| Formula | Symmetry | experimental value | Method | Result |
|---|---|---|---|---|
| wurtzite InAs | P6₃mc | InAs (F-43m): Poisson's ratio 0.28 (polycrystal), microindentation hardness 323 kgf/mm², or 3.168 GPa (load 20 g, extrapolated to crack-free impressions, PMT-3 diamond pyramid), longitudinal speed of sound 4.35 km/s, transverse speed of sound 2.35 km/s; InAs (cubic, F-43m): Debye temperature 248 K (300 K) | PET-OMAD-S+D3(BJ) (machine-learned potential) | single-crystal elastic constant C44 20.88 GPa; isotropic Poisson ratio (VRH) 0.321; calculated Vickers hardness (empirical relation) 3.603 GPa; longitudinal wave speed cL in a polycrystal 3.961 km/s; polycrystalline transverse sound velocity 2.036 km/s; θD^el 225.2 K |
| magnesium cadmium zinc sulfide (MgCdZnS₃) | P3m1 | - | MACE-MPA-0+D3(BJ) (machine-learned potential) | single-crystal elastic constant C44 14.90 GPa; isotropic Poisson ratio (VRH) 0.365; longitudinal wave speed cL in a polycrystal 4.889 km/s; polycrystalline transverse sound velocity 2.253 km/s; θD^el 268.3 K |
| Pd3Pt5 | I4/mmm | - | EAM (force field) | single-crystal elastic constant C44 84.06 GPa |
| TiMoCo₆ intermetallic | P6̄m2 | - | MACE-MPA-0 (machine-learned potential) | single-crystal elastic constant C44 69.73 GPa; isotropic Poisson ratio (VRH) 0.301; longitudinal wave speed cL in a polycrystal 5.981 km/s; polycrystalline transverse sound velocity 3.190 km/s; θD^el 468.1 K |
| Mn2FeCo | P4/mmm | - | MEAM (force field) | single-crystal elastic constant C44 97.30 GPa; isotropic Poisson ratio (VRH) 0.352 |
| Fe₂Co₇Pt intermetallic | P3m1 | - | PET-OMat-S (machine-learned potential) | single-crystal elastic constant C44 34.14 GPa; isotropic Poisson ratio (VRH) 0.350; longitudinal wave speed cL in a polycrystal 4.747 km/s; polycrystalline transverse sound velocity 2.280 km/s; θD^el 336.3 K |
| manganese cobalt copper antimonide (Mn₂CoCuSb₂) | R3m | - | PET-OMat-S (machine-learned potential) | single-crystal elastic constant C44 46.88 GPa |
| GaAl2As2Sb | P3m1 | - | PET-OMat-S (machine-learned potential) | single-crystal elastic constant C44 29.20 GPa; isotropic Poisson ratio (VRH) 0.254; calculated Vickers hardness (empirical relation) 4.954 GPa; longitudinal wave speed cL in a polycrystal 4.844 km/s; polycrystalline transverse sound velocity 2.783 km/s; θD^el 311.3 K |
| strontium titanium lead oxide (Sr₂TiPbO₆) | Fm3̄m | - | WC | single-crystal elastic constant C44 52.80 GPa |
| TaNbN | P3m1 | - | PET-OMAD-S (machine-learned potential) | single-crystal elastic constant C44 73.55 GPa; isotropic Poisson ratio (VRH) 0.342; longitudinal wave speed cL in a polycrystal 5.490 km/s; polycrystalline transverse sound velocity 2.691 km/s; θD^el 380.4 K |
| hafnium zirconium nitride (HfZr₂N₃) | I4/mmm | - | SevenNet-0 (machine-learned potential) | single-crystal elastic constant C44 75.15 GPa; isotropic Poisson ratio (VRH) 0.334; longitudinal wave speed cL in a polycrystal 6.581 km/s; polycrystalline transverse sound velocity 3.283 km/s; θD^el 477.7 K |
| tungsten niobium silicide (WNbSi₄) | P4/mmm | - | MACE-MPA-0 (machine-learned potential) | single-crystal elastic constant C44 156.4 GPa; isotropic Poisson ratio (VRH) 0.236; longitudinal wave speed cL in a polycrystal 7.715 km/s; polycrystalline transverse sound velocity 4.534 km/s; θD^el 620.1 K |
| Hg₃S₂Te | P3m1 | - | PET-OMat-S (machine-learned potential) | single-crystal elastic constant C44 9.91 GPa; isotropic Poisson ratio (VRH) 0.362; longitudinal wave speed cL in a polycrystal 2.807 km/s; polycrystalline transverse sound velocity 1.305 km/s; θD^el 140.5 K |
| In₂AsSb | P3m1 | - | PET-OMat-S (machine-learned potential) | single-crystal elastic constant C44 16.83 GPa |
| zirconium molybdenum nitride (ZrMoN₂) | P4/mmm | - | PET-OMAD-S (machine-learned potential) | single-crystal elastic constant C44 83.03 GPa; isotropic Poisson ratio (VRH) 0.308; longitudinal wave speed cL in a polycrystal 7.411 km/s; polycrystalline transverse sound velocity 3.907 km/s; θD^el 589.4 K |
| Ru₂Ni intermetallic | P6̄2m | - | PET-OMat-S (machine-learned potential) | single-crystal elastic constant C44 104.1 GPa; isotropic Poisson ratio (VRH) 0.303; longitudinal wave speed cL in a polycrystal 6.081 km/s; polycrystalline transverse sound velocity 3.232 km/s; θD^el 458.7 K |